Computed values

We ran HSE06 ΔSCF on r2SCAN+rVV10 geometries on a surface Al atom (bonded to 3 N, and to W of the adsorbate; 0.1 Å above the adsorbate-free surface's top heavy atom) beside reacted W(CO)6 (split into C6O5W (on Al and N) and O (on Al)) on bare AlN(10-10) (coverage 1.08 per nm²) (remark: its lab check passed, but had no case like this; other products may be lower) and found that its Al 2p3/2 relative binding energy (substrate line set to zero) is 1.19 eV. When a surface Al atom (bonded to 4 O, and to N of the adsorbate; 1.6 Å below the adsorbate-free surface's top heavy atom) beside intact adsorbed aniline on hydroxylated α-Al2O3(0001) surface with 5.1 terminal and 5.1 bridging OH groups per nm² (0.73 nm⁻² coverage) is calculated with PBEsol ΔSCF on r2SCAN+rVV10 geometries (remark: at best metastable, as a reacted form is lower; a bond of the surface opens), the Al 2p3/2 relative binding energy (substrate line set to zero) is 0.56 eV.